r2SCAN predicts that chalcopyrite zinc silicon phosphide (remark: signs depend on the cell's orientation) has an electronic part of the linear electro-optic coefficient r41 of -2.32 pm/V and an electronic part of the linear electro-optic coefficient r63 of -2.34 pm/V. r²SCAN+U gives 4H-barium manganite (temperature: 300 K) a median free path of the heat carriers of 44 nm, a v_median of heat-carrying phonons of 3.0 km s⁻¹ and a median lifetime of heat-carrying phonons of 16 ps.